Computed values

## rhombohedral HfZr3O8 in R-3m, at a pressure of 2.5 GPa
GGA-PBE results
relative volume variation: -1.016 %